Simulation summary

| compound | case | functional | remark | result |
|---|---|---|---|---|
| reduced-density amorphous InGaZnO4 (ρ = 5.53 g cm⁻³) | O atom (bonded to 1 In, 1 Ga and 1 Zn; 2.44 Å from the defect) at an O vacancy holding one H (charge -1; as H on metal; the missing O was bonded to 1 In and 2 Ga; nearest metals Ga at 1.6 Å, In at 2.3 Å, Ga at 2.6 Å, Zn at 3.5 Å and Ga at 3.5 Å) | r²SCAN | not checked against measurements; a learned potential made the glass; metals trap two of the electrons, and in HSE06 such forms are almost never as stable as charge +1; includes a lasting rearrangement of the glass; without the cell's charged background, about 0.2 eV higher per unit of positive charge; with the core hole its sign may differ | O 1s binding energy shift in the initial-state approximation, relative to the O mean in the pristine film -0.31 eV; initial-state ΔBE(O 1s) vs. the same atom without the defect 0.18 eV |
| AlMe2(OiPr) adsorbed on amorphous SiO2 with 4.1 Si-CH3 per nm² | intact molecule, surface coverage 0.69 nm^-2 | RPBE-D3//r2SCAN+rVV10 | not checked against measurements; one small patch, and a learned potential made the glass; counts from the monomer, though the vapour can be largely dimers | adsorbate binding energy Eb (more negative = stronger binding) -0.72 eV |
| H2O2 on am-HfO2 with a surface OH concentration of 6.7×10¹⁴ cm⁻² | intact molecule, surface coverage 0.84 nm^-2 | r2SCAN+rVV10 | not checked against measurements; one small patch, and a learned potential made the glass | adsorbate binding energy Eb (more negative = stronger binding) -1.34 eV |
| CH3CHCHCCH/Mo(321) adsorption system | - | rev-vdW-DF2 | this method missed its lab check on binding energies | Gibbs free energy change on adsorption (harmonic) at 200 °C and 10 Pa -3.16 eV; Gibbs free energy change on adsorption (harmonic) at 300 °C and 10 Pa -2.84 eV; Gibbs free energy change on adsorption (harmonic) at 400 °C and 10 Pa -2.53 eV |
| the reaction CH2CH* → CH2* + CH* on Ru(10-15) | - | harmonic transition-state theory on r2SCAN+rVV10//rev-vdW-DF2 | the same calculation in rev-vdW-DF2 missed its lab check on barriers | 200 °C forward rate constant, log10(k/s⁻¹) 1.1; 300 °C forward rate constant, log10(k/s⁻¹) 3.3; 400 °C forward rate constant, log10(k/s⁻¹) 4.8; log10 of the backward rate constant in site⁻¹ s⁻¹ at 300 °C and unit coverages -1.3 |
| the gas-phase dissociative electron attachment e⁻ + TaCl4(NHtBu) → TaCl3(NHtBu) + Cl⁻ | - | r2SCAN-D4//ωB97X-D3(BJ) | not checked against measurements | thermochemical threshold at 0 K 0.30 eV |
| amorphous indium gallium zinc oxide with an atomic ratio of In:Ga:Zn = 2:1:3 | In atom (neighbours O at 2.15, 2.20, 2.20 and 2.30 Å; nearest metal Zn at 2.64 Å; 3.83 Å from the defect) with the most spin in its sphere at an O vacancy (charge +1; the missing O was bonded to 3 In and 1 Zn; nearest metals In at 2.3 Å, In at 2.4 Å, Zn at 2.5 Å, In at 2.8 Å and Ga at 3.0 Å) | HSE06 on r2SCAN geometries | not checked against measurements; a learned potential made the glass; this method's Ga and In couplings were 30 to 70% too small in two measured radicals; the isotropic part lacks core polarization; this form is never the stable one in HSE06 | isotropic hyperfine constant A_iso of ¹¹⁵In 5116 MHz; principal value of A(¹¹⁵In) with the smallest magnitude 5003 MHz; ¹¹⁵In hyperfine interaction along the principal axis of second-strongest coupling 5005 MHz; principal ¹¹⁵In hyperfine coupling constant of greatest magnitude 5340 MHz |
| missing N atom at the 180° domain boundary on (10-10) in wurtzite-phase AlN | IDB*-type zigzag wall, +2% biaxial c-plane strain, defect charge +1, wall area per defect 93 Å², migration under a flat-wall constraint | PBEsol on r2SCAN+rVV10 geometries | not checked against measurements; uncorrected for its images' field, which can attract the wall | barrier to the wall stepping through the defect in the more favorable direction 1.973 eV; harder-direction activation barrier for a domain-wall step across the defect 2.156 eV; Ea for domain-wall motion past the defect (overall, easy direction) 2.458 eV; overall energy barrier for the domain wall to pass the defect, harder direction 2.475 eV |
| amorphous Si3N4 with 4.3 NH2 and 4.3 NH per 100 Å² of surface | reaction Mo(CO)6 → MoC6O6(NH2)* (in which the surface's Si-N bond parts, with what it took from the surface in brackets) at a full inhibitor layer of hexafluoroacetylacetone (enol) (bound by Hhfac + NH2* → C5HO2F6* + NH3; 1.7 per nm²), less one molecule per cell,, in-plane cell area 1.16 nm² | r2SCAN+rVV10 | not checked against measurements; its edge-sharing tetrahedra may be unusually reactive; one patch of a glass that a learned potential made; the slab has a lower form | ETS relative to the separated reactants 0.76 eV; activation energy from the adsorbed state 1.49 eV; ΔE‡ shift of the TS level by the inhibitor (inhibited − uninhibited, best site on each) -0.24 eV; energy of the adsorbed products relative to the separated reactants -0.59 eV |
| substitutional Cl at the O site in amorphous In2O3 | site mean | HISS | a learned potential made the glass; not checked against measurements; the sites that gave a value needn't be typical | ΔE for filling V_O with ½Cl2 (q = 0 → +1, EF = E_CBM, negative if favorable) -1.74 eV; ΔE for filling V_O with ½Cl2 (q = +2 → +1, EF = E_CBM, negative if favorable) -1.61 eV |
| antipolar orthorhombic Pbca ZrO2 | -1% biaxial strain relative to the polar phase's (111) plane, lowest-energy orientation for this phase | LDA | not checked against measurements | smallest of the three pseudocubic lattice parameters 4.978 angstrom; intermediate edge length of the pseudocubic cell 5.013 angstrom; largest pseudocubic lattice parameter 5.192 angstrom |
| t-ZrO2:Y (P42/nmc) with 6.25% Y on the cation sublattice and 1.56% charge-compensating V_O on the O sublattice | coherent with the (111) plane of the polar phase at 0% biaxial strain, in its own most stable orientation, one SQS supercell (Zr30Y2O63) | r²SCAN | not checked against measurements | smallest of the three pseudocubic lattice parameters 5.105 angstrom; intermediate edge length of the pseudocubic cell 5.116 angstrom; largest pseudocubic lattice parameter 5.222 angstrom |
| the reaction COH* → OH* + C* on Cu(111) | - | harmonic transition-state theory on rev-vdW-DF2 | this method missed its lab check on barriers | 200 °C forward rate constant, log10(k/s⁻¹) -9.3; 300 °C forward rate constant, log10(k/s⁻¹) -5.3; 400 °C forward rate constant, log10(k/s⁻¹) -2.6 |
| H3PO4 attack on a SiF3-OSi(OSiH3)3 cluster representing SiO2 with Si–O bond rupture in aqueous medium | 3 additional explicit water molecules, 1 M etchant, associative mechanism | ωB97M-V/SMD//B3LYP-D4 | this method missed its lab check | ΔE‡_elec(gas) contribution to ΔG‡ (25 °C) -109.6 kJ/mol; continuum solvation contribution to the Gibbs energy of activation at 25 °C 82.3 kJ/mol; zero-point energy contribution to the Gibbs free energy of activation at 25 °C 8.6 kJ/mol; thermal correction to ΔH‡ at 25 °C (ZPE not included) -3.4 kJ/mol; −TΔ‡S (25 °C) 68.9 kJ/mol |
| amorphous indium gallium zinc oxide with an atomic ratio of In:Ga:Zn = 3:1:1 | O atom (bonded to 3 In and 1 Ga at 1.88 to 2.33 Å), non-defective cell, melt-quench realization 1 | HSE06 on r2SCAN geometries | such values missed their lab check; a learned potential made the glass | nuclear quadrupole coupling constant C_Q of ¹⁷O 3.51 MHz |
| diamond cubic silicon | C interstitial next to the O interstitial, charge +1, Cs symmetry, local vibrational mode: the highest of 4 | r²SCAN | - | fractional contribution of the defect's carbon atom to the kinetic energy of the mode 0.84; fractional contribution to the mode kinetic energy from a Si neighbour 1.80 Å away from the C of the defect 0.07; fractional contribution to the mode kinetic energy from a Si neighbour 1.79 Å away from the C of the defect 0.03; fractional contribution of the defect's oxygen atom to the kinetic energy of the mode 0.03; fractional contribution to the mode kinetic energy from a Si neighbour 1.77 Å away from the O of the defect 0.02; tilt of the defect C atom's oscillation direction away from ⟨111⟩ 15 ° |
| CF2 adsorbed on NH2/NH3-terminated GaN(0001), 3 NH2 and 1 NH3 per 4 top Ga atoms | coverage 0.95 per nm², reacted: CHF2 (with H from the surface, on N) | HSE06-D3//r2SCAN+rVV10 | not checked against measurements; the slab has an unscreened polarization field; other products may be lower | ΔE_ads, reactive, from the gas phase (exothermic < 0) -2.72 eV |
| zinc blende aluminum antimonide | B-for-Sb substitution, 1×10²⁰ cm⁻³ of defects in the -2 charge state, neglecting phonon-carrier scattering | r2SCAN + T-matrix and Boltzmann transport | this method missed its lab check on dopants that give free carriers; the defect's scattering is probably a little low | κph at T = 200 K 35.6 W/m-K; κph at T = 400 K 20.7 W/m-K; κph at T = 600 K 14.8 W/m-K |